Simulation summary

| Compound | Symmetry | System | measured | Theory | Result |
|---|---|---|---|---|---|
| Cs2BeSiS4 | C2 | - | - | PBE | density 2.97 g/cm³; energy above competing phases -20 meV/atom; cohesive energy 3.91 eV/atom |
| BiCdO2I | C2/m | - | - | PBE | density 7.29 g/cm³; energy above competing phases 30 meV/atom; cohesive energy 3.13 eV/atom |
| lanthanum manganite | P21/c | - | LaMnO3 (pseudocubic distorted perovskite, Pnma): density = 6.89 g/cm³ (calculated from crystal structure) | r2SCAN+U | density 6.59 g/cm³ |
| MnAlC2 | P63/mmc | nonmagnetic calculation | - | r2SCAN | density 5.24 g/cm³; cohesive energy 5.19 eV/atom; states at Fermi level 0.25 per eV per atom |
| Cs2Ni3Se4 | Fmmm | - | - | r2SCAN+rVV10 | density 5.37 g/cm³; energy above competing phases -57 meV/atom; cohesive energy 3.79 eV/atom |
| cubic barium stannate | Pm-3m | - | density = 7.24 g/cm³ | r2SCAN | density 7.16 g/cm³; energy above competing phases -36 meV/atom; cohesive energy 5.23 eV/atom |
| CsKSr2F6 | Pmc21 | - | - | r2SCAN | density 3.79 g/cm³; energy above competing phases 49 meV/atom; cohesive energy 4.69 eV/atom |
| La3Co2O7 | Imm2 | - | - | r2SCAN+U | density 6.98 g/cm³; energy above competing phases 32 meV/atom; states at Fermi level 0.11 per eV per atom |